Simulation summary

Calculations on N in an interstitial position (N_i) in alpha-aluminum(III) oxide (charge 0, spin 1/2, about C1 symmetry, nucleus: Al with 6 O at 1.72 to 1.98 Å, 2.51 Å from the atom with the most spin) with HSE06 (remark: the isotropic part lacks core polarization) yield a ²⁷Al principal hyperfine constant Aii (smallest in magnitude) of 9.23 MHz, an intermediate-magnitude principal value of the ²⁷Al hyperfine tensor of 9.71 MHz and a principal ²⁷Al hyperfine coupling of largest magnitude of 18.8 MHz.